r²SCAN predicts that tetragonal LaPt₂Zn₂ (P4/mmm) has a density of electronic states g(E) within roughly 0.2 eV on either side of the Fermi level of 0.458 states/eV per atom. PBEsol gives Hf2TaGe2 (P4/mbm) a density of electronic states g(E) within roughly 0.2 eV on either side of the Fermi level of 0.385 states/eV per atom, a Hill shear modulus of 103.5 GPa, a VRH-averaged elastic modulus E of 257.1 GPa, an elastic stiffness coefficient c11 of 312.6 GPa, an elastic stiffness coefficient c12 of 101.6 GPa and an elastic stiffness coefficient c13 of 110.6 GPa. SOGGA predicts that KAg3F6 (Cmmm) has a density of electronic states g(E) within roughly 0.2 eV on either side of the Fermi level of 0.430 states/eV per atom. PBEsol+D3(BJ)+SOC predicts that Na4SrCS (P-6m2) has a density of electronic states g(E) within roughly 0.2 eV on either side of the Fermi level of 0.223 states/eV per atom.